With r²SCAN + SOC, we obtain for HfCuGe2 (P4/nmm) (r2SCAN structure) a mean Fermi velocity v_F of 6.59 ×10⁵ m/s.
Calculations on a short-circuited W(110)/wurtzite AlN(0001)/W(110) capacitor (10 cation planes thick, bcc W strained to fit the film, abrupt single-domain model, planes counted from the interface that the polarization points away from) with r²SCAN+rVV10 (remark: not checked against measurements) yield a PDOS of cation plane 1 at the Fermi level of 0.011 per eV per cation, a PDOS of cation plane 2 at the Fermi level of 0.00090 per eV per cation, a PDOS of cation plane 3 at the Fermi level of 9.6e-05 per eV per cation, a PDOS of cation plane 4 at the Fermi level of 9.8e-06 per eV per cation, a PDOS of cation plane 5 at the Fermi level of 1.7e-06 per eV per cation and a PDOS of cation plane 6 at the Fermi level of 5.1e-06 per eV per cation.
Calculations on gaseous SiF2ClBr⁺ (doublet, cation of: bromochlorodifluorosilane) with ωB97X-D3(BJ) yield a Hirshfeld charge on Si of 0.63 e, a q_Hirshfeld per F atom of -0.11 e, a Hirshfeld charge on Cl of 0.15 e, a Hirshfeld charge on Br of 0.44 e, a Hirshfeld atomic spin population of silicon of 0.01 and an integrated spin density on each F atom (Hirshfeld partitioning) of 0.00.
With optB88-vdW//rev-vdW-DF2, we obtain for the loss of one H atom from adsorbed AlH3I to the Al/Sc-terminated Al3Sc(111) surface, leaving AlH2I* and H* (remark: the same calculation in rev-vdW-DF2 missed its lab check; a pose with a barely broken bond is lower; the saddle has no imaginary mode on a rigid slab) an energy barrier for the surface reaction from the adsorbed initial state of 0.01 eV.
With transition-state theory on r²SCAN+rVV10, we obtain for the reaction O-[C5H13O2Si]* + HfCp2Me2 → O-Hf(C5H5)2Me* + [C5H13O2Si]Me* (HfCp2Me2 = bis(cyclopentadienyl)dimethylhafnium) at a full inhibitor layer of trimethoxy(propyl)silane (bound by Si(nPr)(OMe)3 + H* → SiC5H13O2* + CH4O; 2.5 per nm²), less one molecule per cell, on non-crystalline HfO2 with 6.7 surface OH groups per square nanometer (1.19 nm² cell, gas at 10 Pa) (remark: not checked against measurements; an unconfirmed saddle; one patch of a glass that a learned potential made; with estimated vibrations) a log10 of the pre-exponential factor for the reaction from the adsorbed state in s⁻¹ at 250 °C of 11.5 and a log10 of the rate constant from the adsorbed state in s⁻¹ at 250 °C of -9.9.
With r²SCAN+rVV10, we obtain for GaMe3 adsorbed on hydroxylated β-Ga2O3(010), with 5.8 terminal OH and 5.8 bridging OH per nm² (coverage 0.73 per nm², intact) a deformation energy of the substrate of 0.14 eV, an adsorbate deformation energy of 0.17 eV, an interaction energy of adsorbate and substrate frozen in their adsorbed geometries of -1.42 eV and a ΔE_c,nl on adsorption (nonlocal dispersion term) of -0.37 eV.
Calculations on C2H6/Rh(111) with detailed balance with unit sticking on optB88-vdW//rev-vdW-DF2 (remark: the same calculation in rev-vdW-DF2 missed its lab check on binding energies) yield a log₁₀ of the desorption rate coefficient in s⁻¹ at 200 °C of 10.6, a log₁₀ of the desorption rate coefficient in s⁻¹ at 300 °C of 11.1 and a log₁₀ of the desorption rate coefficient in s⁻¹ at 400 °C of 11.5.
With ωB97M-V//ωB97X-D3(BJ), we obtain for gaseous CF3CH2CHF (remark: not checked against measurements) an electron affinity (adiabatic) of 0.80 eV.